Calculations on tetragonal hafnium nickel silicide HfNi2Si2 (I4/mmm) (-2% uniaxial strain along [001]) with revTPSS yield an average volume per atom of 13.1 A^3/atom. Calculations on triclinic manganese mercury telluride Mn3HgTe4 (P1) (+3% uniaxial strain along [010]) with r²SCAN yield an average volume per atom of 32.7 A^3/atom. With GGA-PBEsol, we obtain for In2Al2PAs3 (Pmm2) a formation energy from the elements of -0.32 eV/atom. Calculations on tetragonal cesium lithium vanadium oxide CsLi2VO4 (I-42m) with LDA+U yield a m_e* of 2.92 m_0.